Computed values

monoclinic ZrMgGe₂O₇ (C2), neutral H at an interstitial site (Hᵢ), 33-site supercell by HSE06 → largest shift of a host atom 0.279 Å
orthorhombic CoTi₃ (Cmcm), neutral Ti-site vacancy (VTi) (14-fold site), 24-site supercell by r²SCAN → largest shift of a host atom 0.104 Å